Simulation summary

Task: estimate the r2SCAN result for a Ga atom (bonded to 6 O; 3.71 Å from the defect) at an O vacancy holding two H (charge +2; as one H on metal and a hydroxyl; the missing O was bonded to 2 In and 1 Ga; nearest metals Ga at 1.9 Å, In at 2.7 Å, Ga at 3.0 Å, Ga at 3.2 Å and In at 3.4 Å) in a-InGaO (In:Ga = 1:2) (remark: not checked against measurements; a learned potential made the glass; without the cell's charged background, about 0.2 eV higher per unit of positive charge; with the core hole its sign may differ).
Answer: Ga 1s binding energy shift in the initial-state approximation, relative to the Ga mean in the pristine film -0.28 eV and initial-state Ga 1s core-level shift (CLS) from the same atom's binding energy in the pristine structure -0.15 eV

Q: What does r2SCAN give for a Ga atom (bonded to 5 O; 3.78 Å from the defect) at an O vacancy holding one H (charge +1; as H on metal; the missing O was bonded to 2 In and 2 Ga; nearest metals Ga at 1.6 Å, In at 2.2 Å, In at 2.3 Å, Ga at 2.6 Å and Ga at 3.6 Å) in a-InGaO (In:Ga = 1:1) (remark: not checked against measurements; a learned potential made the glass; without the cell's charged background, about 0.2 eV higher per unit of positive charge; with the core hole its sign may differ)?
A: The Ga 1s binding energy shift in the initial-state approximation, relative to the Ga mean in the pristine film is 0.13 eV and the initial-state Ga 1s core-level shift (CLS) from the same atom's binding energy in the pristine structure is -0.01 eV.

Task: estimate the r2SCAN result for a Ga atom (bonded to 4 O; 2.46 Å from the defect) at an O vacancy holding two H (charge +2; as one H on metal and a hydroxyl; the missing O was bonded to 1 In and 2 Ga; nearest metals Ga at 1.8 Å, Ga at 1.9 Å, In at 2.5 Å, Ga at 3.2 Å and Ga at 3.6 Å) in a-InGaO (In:Ga = 1:5) (remark: not checked against measurements; a learned potential made the glass; without the cell's charged background, about 0.2 eV higher per unit of positive charge; with the core hole its sign may differ).
Answer: Ga 1s binding energy shift in the initial-state approximation, relative to the Ga mean in the pristine film 0.27 eV and initial-state Ga 1s core-level shift (CLS) from the same atom's binding energy in the pristine structure 0.77 eV

Q: What does r2SCAN give for a Ga atom (neighbours O at 1.92, 2.00, 2.02 and 2.04 Å; H at 1.60 Å; nearest metal Ga at 2.91 Å; 1.6 Å from the defect) at an O vacancy holding one H (charge +1; as H on metal; the missing O was bonded to 1 In and 2 Ga; nearest metals Ga at 2.1 Å, In at 2.5 Å, Ga at 2.6 Å, Ga at 3.2 Å and Ga at 3.4 Å) in amorphous In-Ga-Zn-O (In:Ga:Zn = 1:4:1) (remark: not checked against measurements; a learned potential made the glass; without the cell's charged background, about 0.2 eV higher per unit of positive charge; with the core hole its sign may differ)?
A: The Ga 1s binding energy shift in the initial-state approximation, relative to the Ga mean in the pristine film is 0.11 eV and the initial-state Ga 1s core-level shift (CLS) from the same atom's binding energy in the pristine structure is 0.15 eV.

Q: What does r2SCAN give for a Ga atom (with a share of the trapped electrons; neighbours O at 1.84, 1.91 and 1.95 Å; nearest metal Ga at 2.52 Å; 1.59 Å from the defect) at an O vacancy (charge 0; the missing O was bonded to 2 Ga and 1 Zn; nearest metals Ga at 1.5 Å, Ga at 1.6 Å, Zn at 2.4 Å, Zn at 3.1 Å and Ga at 3.2 Å) in amorphous Ga-Zn oxide (Ga:Zn = 2:1) (remark: not checked against measurements; a learned potential made the glass; with the core hole its sign may differ)?
A: The Ga 1s binding energy shift in the initial-state approximation, relative to the Ga mean in the pristine film is -0.04 eV and the initial-state Ga 1s core-level shift (CLS) from the same atom's binding energy in the pristine structure is 0.05 eV.

Q: What does r2SCAN give for a Ga atom (bonded to 4 O; 3.07 Å from the defect) at an O vacancy (charge +2; the missing O was bonded to 3 Ga; nearest metals Ga at 2.0 Å, Ga at 2.2 Å, Ga at 2.2 Å, Ga at 3.1 Å and Ga at 3.6 Å) in a-GaZnO (Ga:Zn = 5:1) (remark: not checked against measurements; a learned potential made the glass; without the cell's charged background, about 0.2 eV higher per unit of positive charge; with the core hole its sign may differ)?
A: The Ga 1s binding energy shift in the initial-state approximation, relative to the Ga mean in the pristine film is 0.13 eV and the initial-state Ga 1s core-level shift (CLS) from the same atom's binding energy in the pristine structure is 0.40 eV.

Task: estimate the r2SCAN result for a Ga atom (bonded to 6 O; 3.01 Å from the defect) at an O vacancy holding one H (charge -1; as H on metal; the missing O was bonded to 3 Ga; nearest metals Ga at 1.9 Å, Ga at 2.0 Å, Ga at 2.2 Å, Ga at 3.0 Å and Ga at 3.2 Å) in non-crystalline Ga$_2$O$_3$ (remark: not checked against measurements; a learned potential made the glass; metals trap two of the electrons; without the cell's charged background, about 0.2 eV higher per unit of positive charge; with the core hole its sign may differ).
Answer: Ga 1s binding energy shift in the initial-state approximation, relative to the Ga mean in the pristine film -0.17 eV and initial-state Ga 1s core-level shift (CLS) from the same atom's binding energy in the pristine structure 0.15 eV

Task: estimate the r2SCAN result for a Ga atom (bonded to 4 O; 3.35 Å from the defect) at an O vacancy with one H 4.0 Å away (charge -1; as H on metal; the missing O was bonded to 1 Ga and 2 Zn; the metals nearest to the vacant site are Zn at 1.4 Å, Zn at 1.7 Å, Ga at 2.1 Å, Ga at 3.1 Å and Zn at 3.2 Å) in a-GaZnO (Ga:Zn = 1:2) (remark: not checked against measurements; a learned potential made the glass; metals trap two of the electrons, and in HSE06 such forms are almost never as stable as charge +1; without the cell's charged background, about 0.2 eV higher per unit of positive charge; with the core hole its sign may differ).
Answer: Ga 1s binding energy shift in the initial-state approximation, relative to the Ga mean in the pristine film 0.33 eV and initial-state Ga 1s core-level shift (CLS) from the same atom's binding energy in the pristine structure 0.04 eV

Q: What does r2SCAN give for a Ga atom (bonded to 4 O; 3.18 Å from the defect) at an O vacancy (charge 0; the missing O was bonded to 2 In, 1 Ga and 1 Zn; nearest metals In at 2.3 Å, In at 2.4 Å, Zn at 2.5 Å, Ga at 3.0 Å and Zn at 3.2 Å) in amorphous In-Ga-Zn-O (In:Ga:Zn = 2:1:3) (remark: not checked against measurements; a learned potential made the glass; with the core hole its sign may differ)?
A: The Ga 1s binding energy shift in the initial-state approximation, relative to the Ga mean in the pristine film is 0.42 eV and the initial-state Ga 1s core-level shift (CLS) from the same atom's binding energy in the pristine structure is 0.22 eV.

Task: estimate the r2SCAN result for a Ga atom (bonded to 4 O; 3.59 Å from the defect) at interstitial H (charge +1; as a hydroxyl; nearest metals Zn at 2.3 Å, Zn at 2.4 Å, Zn at 2.4 Å, Zn at 2.6 Å and Ga at 3.6 Å) in a-GaZnO (Ga:Zn = 1:1) (remark: not checked against measurements; a learned potential made the glass; without the cell's charged background, about 0.2 eV higher per unit of positive charge; with the core hole its sign may differ).
Answer: Ga 1s binding energy shift in the initial-state approximation, relative to the Ga mean in the pristine film 0.34 eV and initial-state Ga 1s core-level shift (CLS) from the same atom's binding energy in the pristine structure 0.02 eV

Q: What does r2SCAN give for a Ga atom (bonded to 5 O; 3.57 Å from the defect) at an O vacancy (charge +2; the missing O was bonded to 3 Ga and 1 Zn; nearest metals Ga at 2.1 Å, Ga at 2.3 Å, Ga at 2.3 Å, Zn at 2.4 Å and Ga at 3.0 Å) in amorphous In-Ga-Zn-O (In:Ga:Zn = 1:3:2) (remark: not checked against measurements; a learned potential made the glass; without the cell's charged background, about 0.2 eV higher per unit of positive charge; with the core hole its sign may differ)?
A: The Ga 1s binding energy shift in the initial-state approximation, relative to the Ga mean in the pristine film is 0.17 eV and the initial-state Ga 1s core-level shift (CLS) from the same atom's binding energy in the pristine structure is 0.13 eV.

Task: estimate the r2SCAN result for a Ga atom (neighbours O at 1.86, 1.87, 1.97 and 2.01 Å; H at 1.69 Å; nearest metal In at 3.19 Å; 1.69 Å from the defect) at an O vacancy holding one H (charge +1; as H on metal; the missing O was bonded to 3 In and 1 Ga; nearest metals Ga at 1.8 Å, In at 2.2 Å, In at 2.3 Å, In at 2.8 Å and Ga at 3.4 Å) in a-InGaO (In:Ga = 3:1) (remark: not checked against measurements; a learned potential made the glass; without the cell's charged background, about 0.2 eV higher per unit of positive charge; with the core hole its sign may differ).
Answer: Ga 1s binding energy shift in the initial-state approximation, relative to the Ga mean in the pristine film 0.12 eV and initial-state Ga 1s core-level shift (CLS) from the same atom's binding energy in the pristine structure 0.43 eV

Q: What does r2SCAN give for a Ga atom (bonded to 4 O; 3.02 Å from the defect) at interstitial H (charge -1; as H on metal; nearest metals In at 1.8 Å, In at 2.2 Å, Ga at 3.0 Å, Zn at 3.6 Å and In at 3.7 Å) in amorphous In-Ga-Zn-O (In:Ga:Zn = 3:2:1) (remark: not checked against measurements; a learned potential made the glass; usually not the lowest form at this charge; includes a lasting rearrangement of the glass; without the cell's charged background, about 0.2 eV higher per unit of positive charge; with the core hole its sign may differ)?
A: The Ga 1s binding energy shift in the initial-state approximation, relative to the Ga mean in the pristine film is 0.49 eV and the initial-state Ga 1s core-level shift (CLS) from the same atom's binding energy in the pristine structure is 0.29 eV.

Task: estimate the r2SCAN result for a Ga atom (neighbours O at 1.84, 1.97, 1.99 and 2.19 Å; H at 1.56 Å; nearest metal Ga at 3.07 Å; 1.56 Å from the defect) at an O vacancy with one H 2.9 Å away (charge -1; as H on metal; the missing O was bonded to 2 Ga and 1 Zn; the metals nearest to the vacant site are In at 2.1 Å, In at 2.1 Å, Zn at 2.2 Å, Zn at 3.3 Å and Ga at 3.4 Å) in amorphous In-Ga-Zn oxide (In:Ga:Zn = 2:1:2) (remark: not checked against measurements; a learned potential made the glass; it may ionize in a larger cell; metals trap two of the electrons, and in HSE06 such forms are almost never as stable as charge +1; includes a lasting rearrangement of the glass; without the cell's charged background, about 0.2 eV higher per unit of positive charge; with the core hole its sign may differ).
Answer: Ga 1s binding energy shift in the initial-state approximation, relative to the Ga mean in the pristine film 0.21 eV and initial-state Ga 1s core-level shift (CLS) from the same atom's binding energy in the pristine structure 0.11 eV

Task: estimate the r2SCAN result for a Ga atom (with a share of the trapped electrons; neighbours O at 1.85, 1.89 and 2.00 Å; nearest metal Ga at 2.56 Å; 1.57 Å from the defect) at an O vacancy (charge 0; the missing O was bonded to 1 In, 2 Ga and 1 Zn; nearest metals Ga at 1.6 Å, Ga at 1.6 Å, In at 2.2 Å, Zn at 2.4 Å and In at 3.7 Å) in amorphous In-Ga-Zn oxide (In:Ga:Zn = 2:1:1) (remark: not checked against measurements; a learned potential made the glass; with the core hole its sign may differ).
Answer: Ga 1s binding energy shift in the initial-state approximation, relative to the Ga mean in the pristine film 0.58 eV and initial-state Ga 1s core-level shift (CLS) from the same atom's binding energy in the pristine structure 0.15 eV

Q: What does r2SCAN give for a Ga atom (bonded to 4 O; 3.25 Å from the defect) at an O vacancy holding one H (charge -1; as H on metal; the missing O was bonded to 2 In and 2 Zn; nearest metals Zn at 1.9 Å, In at 2.1 Å, Zn at 2.7 Å, In at 3.0 Å and Ga at 3.2 Å) in amorphous In-Ga-Zn-O (In:Ga:Zn = 1:1:2) (remark: not checked against measurements; a learned potential made the glass; metals trap two of the electrons, and in HSE06 such forms are almost never as stable as charge +1; without the cell's charged background, about 0.2 eV higher per unit of positive charge; with the core hole its sign may differ)?
A: The Ga 1s binding energy shift in the initial-state approximation, relative to the Ga mean in the pristine film is 0.12 eV and the initial-state Ga 1s core-level shift (CLS) from the same atom's binding energy in the pristine structure is 0.20 eV.

Q: What does r2SCAN give for a Ga atom (neighbours O at 1.80, 1.81, 1.85 and 1.86 Å; nearest metal Zn at 2.97 Å; 2.17 Å from the defect) at interstitial H (charge +1; as a hydroxyl; nearest metals Ga at 2.2 Å, Zn at 2.3 Å, Zn at 2.3 Å, Zn at 2.7 Å and Zn at 2.8 Å) in amorphous In-Ga-Zn-O (In:Ga:Zn = 1:3:6) (remark: not checked against measurements; a learned potential made the glass; includes a lasting rearrangement of the glass; without the cell's charged background, about 0.2 eV higher per unit of positive charge; with the core hole its sign may differ)?
A: The Ga 1s binding energy shift in the initial-state approximation, relative to the Ga mean in the pristine film is 0.00 eV and the initial-state Ga 1s core-level shift (CLS) from the same atom's binding energy in the pristine structure is 0.60 eV.